DFT results

a free-standing (111) film of 6 cation layers cut from polar orthorhombic (Pca21) HfO2, polar axis c, with 1 × (OH⁻ added on the positive face and H⁺ added on the negative face), doped with 2 N for O and 1 O vacancy per 45 Å² cell, dopants in the outermost cation layer at the polarization's positive face
functional: LDA on r2SCAN+rVV10 geometries
remark: not checked against measurements; includes a lasting rearrangement of the host
dissolution energy of N from NH3 with formation of H2O: 2.135 eV per N